DFT results

Calculations on the (1 1 0) face of InAlAsSb (Pmn2_1) (film 3.7 angstroms in thickness) with DFT-HSE06 yield a surface formation energy of 0.42 J m⁻². Calculations on a neutral Pd vacancy defect in V6RuPd (Pm-3) (32-atom supercell, referenced to the pure elements) with MS-PBEl (remark: doubtful: it includes the strain energy of another functional's geometry) yield a ΔE_f of 4.41 eV. Calculations on neutral O at an interstitial site in Ti2Sn (I4/mmm) (27-atom supercell, Sn-rich conditions) with N12 (remark: doubtful: it includes the strain energy of another functional's geometry) yield a ΔE_f of -4.40 eV. With DFT-r2SCAN, we obtain for the (1 0 0) face of CsClF2 (C2/m) (film 12.5 angstroms in thickness) a VBM depth below vacuum of 7.24 eV. Calculations on neutral Cd on the Zn site (next to 1 Se and 3 Te) in Cd2Zn2SeTe3 (Pm) (32-atom supercell, referenced to the pure elements) with DFT-PBEsol yield a ΔE_f of 0.11 eV. With MS1, we obtain for a neutral Nb vacancy defect in Ba2NbN3 (C2/c) (simulation box of 24 atoms) a cell spin magnetic moment of 4.994 μB and a largest single-site spin moment (m_max) of 1.078 μB. With LDA+U, we obtain for Ba3VO6 (Cmc2_1) a largest single-site spin moment (m_max) of 0.402 μB. Calculations on Zr3TiO (Pm-3m) with DFT (LDA) yield a DOS within ~0.4 eV of E_F of 0.938 states/eV per atom. Calculations on Y6AsPSb4 (Cmmm) with MS2 yield an average volume per atom of 27.3 Å^3/atom. Calculations on a Si atom occupying a Ge lattice site in Ni5CuGe2 (Pbam) (1-in-8 replacement) with DFT-r2SCAN yield a unit-cell parameter a of 4.990 angstrom, a unit-cell edge length b of 9.967 angstrom, a c-axis lattice parameter of 3.577 angstrom, an average distance from the dopant site to its 12 nearest neighbors of 2.479 angstrom and a ΔV/V (per-atom volumes) of -0.702 %. With r2SCAN+SOC, we obtain for a Pb atom occupying a Ga lattice site in Zr6FeGa2 (P-62m) (1-in-6 replacement) a DOS within ~0.4 eV of E_F of 0.995 states/eV per atom. With DFT-HSE06, we obtain for a neutral Pd vacancy defect (site 1 of 3) in La3Pd4 (R-3) (simulation box of 28 atoms) a DOS within ~0.4 eV of E_F of 0.552 states/eV per atom. With r2SCAN+rVV10, we obtain for the (1 1 0) face of MnCu2In (Fm-3m) (film 4.3 angstroms in thickness) a vacuum work function of 4.45 eV. With DFT-HSE06, we obtain for the (1 0 0) face of ZrIrSi (Pnma) (film 13.0 angstroms in thickness) a vacuum work function of 4.88 eV. With DFT-HSE06, we obtain for the (0 0 1) face of Y6AuAg5 (P2/m) (film 22.8 angstroms in thickness) a vacuum work function of 3.38 eV. Calculations on a film, in (101) orientation, of RhAu4 (thickness ≈ 10 Å, indexed as {531} in the underlying cubic cell, Pt substituted for the outermost Au) with DFT-HSE06 (remark: doubtful) yield a DOS within ~0.2 eV of E_F of 0.430 states/eV per atom. Calculations on a Se atom occupying a Te lattice site (site 2 of 6) in a sheet of Bi5SbS3Te6 (1-in-12 replacement) with MS0 (remark: doubtful) yield a VBM depth below vacuum of 5.21 eV. Calculations on a neutral Ga vacancy defect (12-fold site) in Mg2La3Ga9 (C2/m) (28-atom supercell, referenced to the pure elements) with DFT-r2SCAN yield a ΔE_f of 1.35 eV. Calculations on a neutral La interstitial in LaAgCuGe2 (I-4m2) (25-atom supercell, referenced to the pure elements) with DFT-PBEsol yield a ΔE_f of 4.07 eV. With DFT-HSE06, we obtain for a (11-20) film of CaAuAs (about 11 Å thick (on the ordered crystal's own axes), with Bi for the outermost As) a DOS within ~0.2 eV of E_F of 0.242 states/eV per atom. Calculations on the (1 0 0) face of W5Mo7 (C2/m) (film 20.0 angstroms in thickness) with HSE12 yield a vacuum work function of 4.73 eV. Calculations on the (110) surface of CoSn4 (I41/acd) (6.5 Å film) with DFT-r2SCAN (remark: doubtful) yield a DOS within ~0.2 eV of E_F of 0.642 states/eV per atom. With WC, we obtain for MgCd2S3 (Cmc2_1) a theoretical minimum vertical band gap of 1.885 eV. Calculations on a Ge atom occupying a P lattice site (site 1 of 2) in SnPSe3 (Pc) (1-in-8 replacement) with DFT-PBEsol yield a unit-cell parameter a of 6.810 angstrom, a unit-cell edge length b of 7.654 angstrom, a c-axis lattice parameter of 11.53 angstrom, an average distance from the dopant site to its 4 nearest neighbors of 2.345 angstrom and a ΔV/V (per-atom volumes) of -0.252 %.